Simulation summary

Q: What does B2GP-PLYP-D3(BJ)//ωB97X-D3(BJ) give for ion-pair production in the gas phase (e + RuH₂F → RuHF⁺ + H⁻ + e) (remark: not checked against measurements; a species has a lower, rearranged form)?
A: The thermochemical threshold energy at 0 K is 10.69 eV.

Task: estimate the r2SCAN-D4//ωB97X-D3(BJ) result for the reaction GeHI₃(g) + e⁻ → GeI₃⁺(g) + H(g) + 2e⁻ (remark: not checked against measurements).
Answer: thermochemical threshold energy at 0 K 10.45 eV

Q: What does B2GP-PLYP-D3(BJ)//ωB97X-D3(BJ) give for the gas-phase dissociative electron attachment e⁻ + ZnMe(OtBu) → Zn(OtBu) + CH3⁻ (remark: not checked against measurements)?
A: The thermochemical threshold energy at 0 K is 3.20 eV.

Q: What does ωB97M-V//ωB97X-D3(BJ) give for the gas-phase dissociative electron attachment e⁻ + NiCp2 → NiCp + Cp⁻ (remark: not checked against measurements)?
A: The thermochemical threshold energy at 0 K is 1.60 eV.